First-principles data

Q: What does DFT (PBE) give for rutile TiO₂ (P4₂/mnm) (remark: without LO-TO splitting)?
A: The highest Γ-point phonon frequency is 770 1/cm.
Experimentally, it has a highest zone-centre phonon of 826 cm⁻¹ (rutile, single crystal, B2g mode).

Task: estimate the DFT (PBEsol) result for a sheet of GaInSe₂ (remark: without LO-TO splitting).
Answer: highest Γ-point phonon frequency 273 1/cm